DFT results

Within r2SCAN meta-GGA, tetragonal MgTi2Sn [P4/mmm] is found to have an average QTAIM charge of Mg of 1.49 e, an average QTAIM charge of Ti of 0.33 e and an average QTAIM charge of Sn of -2.15 e.
Within r2SCAN meta-GGA, Ba2CuGaS4 [P21/m] is found to have an average QTAIM charge of Ba of 1.49 e, an average QTAIM charge of Cu of 0.51 e, an average QTAIM charge of Ga of 1.25 e and an average QTAIM charge of S of -1.19 e.
Within r2SCAN meta-GGA, rhombohedral Li6PaO6 [R-3m] is found to have an average QTAIM charge of Li of 0.89 e, an average QTAIM charge of Pa of 2.91 e and an average QTAIM charge of O of -1.37 e.
tetragonal CaCuGa5 [P4/mmm] was studied in r2SCAN meta-GGA, where its average QTAIM charge of Ca equals 1.25 e, its average QTAIM charge of Cu equals -0.40 e and its average QTAIM charge of Ga equals -0.17 e.